First-principles data

| Crystal | Space group | Case | measured | Theory | Calculated band-gap energy [eV] |
|---|---|---|---|---|---|
| HgCN2 | P2_1/c | under biaxial strain of -1.5% in the (001) plane | - | HSE06 | 3.1 |
| Ga2Se3 | P6_1 | - | Ga2Se3 (phase not stated): band gap = 1.9 eV | r²SCAN | 1.4 |
| C12H36Br2P4Tc | I-42m | at 3 GPa | - | rev-vdW-DF2 | 0.0 |
| Hf9Mg2CaO3 | P-3m1 | - | - | GGA-PBEsol | 0.0 |
| Ti2ZrMoS8 | P2/m | -0.75% uniaxial strain along [100] | - | HSE06 | 0.0 |
| Al2CuIr | Cmme | at a pressure of 1.5 GPa | - | HSE12s+SOC | 0.0 |
| Al2Ga5InAs8 | C2 | - | - | DSH | 1.6 |
| InZnBa | P-6m2 | - | - | r²SCAN | 0.0 |
| PdPtSi2 | P4mm | -1% uniaxial strain along [100] | - | SOGGA | 0.0 |
| Co5TiGe4 | P4/mmm | - | - | PBEsol+DMFT | 0.0 |
| MnFeZn2 | I4/mmm | at 3 GPa | - | HSE06 | 0.0 |
| Fe10CoNi | P-1 | - | - | LDA | 0.0 |
| GaIn2Zn2Ge | P1 | +1.6% biaxial (001) strain at constant perpendicular cell length | - | GGA-PBEsol | 0.0 |
| GeSe | P63/mmc | at 0.5 GPa | GeSe (orthorhombic, Pnma) at ambient pressure: band gap = 1.16 eV | HSE06 | 0.0 |
| Ir4Rh4Zn4Al3Ge | P-42m | - | - | HSE06 | 0.0 |
| Zn2PdY3 | P4/mmm | - | - | HSE06 | 0.0 |